Simulation summary

DFT-r2SCAN gives Al substituting for Ge in CaYAuGe [F-43m] (1 in 8) a length of lattice vector a of 7.193 angstrom, a ⟨d⟩ from the doped site to its 8 NNs of 3.180 angstrom and a lattice volume change on a per-atom basis of 0.389 %. BLYP gives Sc2Rh6B [Fm-3m] a DOS within ~0.4 eV of EF of 0.747 states/eV per atom. DFT-PBEsol gives CaBe2Ge2-type ThCo2P2(100) (film 6.0 angstroms in thickness) a magnetic moment per atom of 0.00 μ_B/atom. DFT-PBEsol gives Ti8Ni2CuAg [I4/mmm] a DOS within ~0.4 eV of EF of 0.751 states/eV per atom, a shear modulus (VRH average) of 58.76 GPa, a Young's modulus (Voigt–Reuss–Hill average) of 154.9 GPa, a maximum phonon frequency at Γ (simulation cell) of 317.0 cm⁻¹, a ΔH_mix relative to Ti4NiCu (P4/mmm) and Ti4NiAg (P4/mmm) of 12.08 meV/atom and a polycrystalline Poisson's ratio ν (Hill average) of 0.318.